The reaction O-H* + GaCl3 → O-GaCl2* + HCl (first ligand exchange) on α-cristobalite SiO2(101) with 4.9 single silanols per nm² (1.63 nm² cell) was studied in r2SCAN+rVV10, where its zero-point correction to the activation barrier (from the adsorbed state) equals -0.13 eV, its zero-point correction to the transition-state energy (relative to the separated reactants) equals -0.09 eV, its zero-point correction to the adsorption energy before reaction equals 0.03 eV and its zero-point correction to the reaction energy (from the separated reactants to the separated products) equals -0.09 eV.